Computed values

* TlS (Fm-3m), (210) surface: DFT-r2SCAN (remark: perhaps lowered by a distortion) surface energy 0.18 J/m²
* NiZnAl4 (P4/nbm), (001) surface, no spin: DFT-r2SCAN surface energy 1.25 J/m²
* rutile-type cobalt(IV) oxide (100) surface: DFT-r2SCAN surface energy 1.56 J/m²
* Cs2TlAs3P4 (Pnma), (011) surface: r2SCAN+rVV10 surface energy 0.17 J/m²